DFT results

Within DD-PBE0 on HSE06 geometries, the Cl(O)–Ca(Al) center in corundum (Al2O3) (charge +1, spin 1/2, about C1 symmetry, nucleus: Cl with 3 Al at 2.13 to 2.24 Å and 1 Ca at 2.51 Å, part of the defect, 6.03 Å from the atom with the most spin) (remark: the isotropic part lacks core polarization) is found to have a ³⁵Cl isotropic hyperfine coupling constant of 0.47 MHz and a ³⁵Cl dipolar hyperfine constant T (A∥ = a_iso + 2T) of 0.44 MHz.